r²SCAN+rVV10 predicts that Sr2LaInN [P4/mmm, tetragonal] has a plasma frequency of 2.13 eV, a root-mean-square Fermi velocity of 3.77 ×10⁵ m/s, a ρ0 × λ of 45.2 ×10⁻¹⁶ Ω m², a smallest intraband plasma frequency of 2.01 eV, a max. plasma freq. of 2.36 eV and a ρλ along the most favorable axis of 38.2 ×10⁻¹⁶ Ω m².
DFT (r2SCAN) predicts that La2PdSi2 [C2/m, monoclinic] has a plasma frequency of 1.68 eV, a root-mean-square Fermi velocity of 2.61 ×10⁵ m/s, a ρ0 × λ of 50.7 ×10⁻¹⁶ Ω m², a smallest intraband plasma frequency of 1.30 eV, a max. plasma freq. of 1.97 eV and a ρλ along the most favorable axis of 41.9 ×10⁻¹⁶ Ω m².
DFT (r2SCAN) gives Fe2Ni3Pt [C2/m] a plasma frequency of 5.20 eV, a root-mean-square Fermi velocity of 4.24 ×10⁵ m/s, a ρ0 × λ of 11.8 ×10⁻¹⁶ Ω m², a smallest intraband plasma frequency of 5.11 eV, a max. plasma freq. of 5.30 eV and a ρλ along the most favorable axis of 11.1 ×10⁻¹⁶ Ω m².
DFT (r2SCAN) gives Ag4Au3 [Immm] a plasma frequency of 7.96 eV, a root-mean-square Fermi velocity of 12.7 ×10⁵ m/s, a ρ0 × λ of 10.3 ×10⁻¹⁶ Ω m², a smallest intraband plasma frequency of 7.60 eV, a max. plasma freq. of 8.24 eV and a ρλ along the most favorable axis of 9.11 ×10⁻¹⁶ Ω m².
DFT (r2SCAN) gives Zr2CuSb3 [P-4m2, tetragonal] a plasma frequency of 3.50 eV, a root-mean-square Fermi velocity of 5.00 ×10⁵ m/s, a ρ0 × λ of 23.0 ×10⁻¹⁶ Ω m², a smallest intraband plasma frequency of 1.80 eV, a max. plasma freq. of 4.09 eV and a ρλ along the most favorable axis of 17.7 ×10⁻¹⁶ Ω m².
DFT (r2SCAN) gives Sr2RhGa6 [P-3m1] a plasma frequency of 4.02 eV, a root-mean-square Fermi velocity of 5.50 ×10⁵ m/s, a ρ0 × λ of 18.3 ×10⁻¹⁶ Ω m², a smallest intraband plasma frequency of 3.96 eV, a max. plasma freq. of 4.14 eV and a ρλ along the most favorable axis of 16.5 ×10⁻¹⁶ Ω m².
DFT (r2SCAN) gives Y3Au2Ga4 [C2/m, monoclinic] a plasma frequency of 3.13 eV, a root-mean-square Fermi velocity of 4.96 ×10⁵ m/s, a ρ0 × λ of 26.7 ×10⁻¹⁶ Ω m², a smallest intraband plasma frequency of 2.61 eV, a max. plasma freq. of 3.89 eV and a ρλ along the most favorable axis of 17.1 ×10⁻¹⁶ Ω m².
DFT (r2SCAN) gives Nb14MoAl [P4/mmm, tetragonal] a plasma frequency of 5.53 eV, a root-mean-square Fermi velocity of 4.29 ×10⁵ m/s, a ρ0 × λ of 7.37 ×10⁻¹⁶ Ω m², a smallest intraband plasma frequency of 5.52 eV, a max. plasma freq. of 5.56 eV and a ρλ along the most favorable axis of 7.01 ×10⁻¹⁶ Ω m².
r²SCAN+rVV10 gives La5IrS4 [I4/m, tetragonal] a plasma frequency of 2.33 eV, a root-mean-square Fermi velocity of 2.42 ×10⁵ m/s, a ρ0 × λ of 23.7 ×10⁻¹⁶ Ω m², a smallest intraband plasma frequency of 2.11 eV, a max. plasma freq. of 2.72 eV and a ρλ along the most favorable axis of 17.4 ×10⁻¹⁶ Ω m².
DFT (r2SCAN) predicts that Ba2YbReO6 [Fm-3m] has a plasma frequency of 1.54 eV, a root-mean-square Fermi velocity of 1.59 ×10⁵ m/s and a ρ0 × λ of 38.4 ×10⁻¹⁶ Ω m².
DFT (r2SCAN) predicts that ZrAu3Zn2 [P-3m1] has a plasma frequency of 4.04 eV, a root-mean-square Fermi velocity of 5.22 ×10⁵ m/s, a ρ0 × λ of 17.5 ×10⁻¹⁶ Ω m², a smallest intraband plasma frequency of 3.53 eV, a max. plasma freq. of 4.27 eV and a ρλ along the most favorable axis of 16.0 ×10⁻¹⁶ Ω m².
DFT (r2SCAN) gives Sr2Rh4Sb3As [P-4m2, tetragonal] a plasma frequency of 3.84 eV, a root-mean-square Fermi velocity of 4.88 ×10⁵ m/s, a ρ0 × λ of 17.1 ×10⁻¹⁶ Ω m², a smallest intraband plasma frequency of 2.03 eV, a max. plasma freq. of 4.48 eV and a ρλ along the most favorable axis of 12.5 ×10⁻¹⁶ Ω m².